First-principles data

| crystal | symmetry | method | result |
|---|---|---|---|
| Na3Ca2PdO6 | C2/m, No. 12 | HSE | magnitude of the largest Pd magnetic moment within atomic spheres 0.40 μ_B; magnitude of the largest O magnetic moment within atomic spheres 0.17 μ_B |
| Fr3Cu2Cl6 | I4/mmm, No. 139 | HSE | magnitude of the largest Cu magnetic moment within atomic spheres 0.33 μ_B |
| Rb3Fe2Cl9 | P-3m1 | HSE | magnitude of the largest Fe magnetic moment within atomic spheres 4.02 μ_B; magnitude of the largest Cl magnetic moment within atomic spheres 0.14 μ_B |
| Tl5Mn3Cl12 | P-62m, No. 189 | HSE | magnitude of the largest Mn magnetic moment within atomic spheres 4.46 μ_B |
| Ba3LaNb2O9 | P-3m1, No. 164 | HSE | magnitude of the largest Nb magnetic moment within atomic spheres 0.19 μ_B |
| Cs4CuSb2Cl12 | C2/m, No. 12 | HSE | magnitude of the largest Cu magnetic moment within atomic spheres 0.59 μ_B |
| β-cobalt pyroarsenate | - | HSE | magnitude of the largest Co magnetic moment within atomic spheres 2.65 μ_B |
| Zn2NiMn3O8 | C2/m, No. 12 | HSE | magnitude of the largest Mn magnetic moment within atomic spheres 3.34 μ_B; magnitude of the largest Ni magnetic moment within atomic spheres 1.68 μ_B; magnitude of the largest O magnetic moment within atomic spheres 0.12 μ_B |